When a Cl atom (bonded to Hf; one of 4 alike) of intact adsorbed HfCl4 on (111) face of silicon in which each topmost atom carries one OH (areal coverage of 0.87 per square nanometer) is calculated with HSE06 ΔSCF on r²SCAN+rVV10 geometries (remark: not checked against measurements; an idealized termination), the Cl 2p3/2 binding energy shift relative to Cl bonded to Hf in gas-phase HfCl4 is -2.88 eV.
We ran LAK on r²SCAN geometries on a Zn atom (neighbours O at 1.89, 1.96, 2.00 and 2.11 Å; nearest metal Zn at 3.19 Å; 2.59 Å from the defect) at interstitial H (charge +1; as a hydroxyl; nearest metals Zn at 2.4 Å, Zn at 2.6 Å, Ga at 2.6 Å, In at 2.8 Å and Ga at 2.8 Å) in a-In–Ga–Zn–O with cation ratio In:Ga:Zn = 1:1:2 (remark: such values missed their lab check; a learned potential made the glass) and found that its ⁶⁷Zn NQCC (C_Q) is 22.6 MHz and its asymmetry parameter η of the electric field gradient tensor is 0.73.
When an In atom (bonded to 5 O; to 4 O without the defect; 3.96 Å from the defect) at interstitial H (charge -1; as H on metal; nearest metals In at 1.8 Å, In at 2.0 Å, Zn at 2.4 Å, Zn at 2.7 Å and In at 3.2 Å) in a-In–Ga–Zn–O with cation ratio In:Ga:Zn = 2:1:2 is calculated with LAK on r²SCAN geometries (remark: such values missed their lab check, which had only other elements; a learned potential made the glass; usually not the lowest form at this charge), the QCC C_Q for In-115 is -183 MHz.
When the N_{O} defect in anatase TiO2 (net spin moment: 2 μB for charge +3, 1 μB for charge +2, metastable defect configuration for charge +2) is calculated with HISS (remark: one charge is never the lowest (negative U); such values missed their lab check), the structural relaxation energy of the q = +3 state from the atomic positions of the q = +2 state is 1.56 eV, the Huang-Rhys parameter for charge state +3, from the relaxed geometry of charge state +2 is 38, the effective mode energy in charge state +3, one-dimensional +3/+2 configuration coordinate is 37 meV, the structural relaxation energy of the q = +2 state from the atomic positions of the q = +3 state is 1.57 eV, the Huang-Rhys parameter for charge state +2, from the relaxed geometry of charge state +3 is 34 and the effective mode energy in charge state +2, one-dimensional +3/+2 configuration coordinate is 42 meV.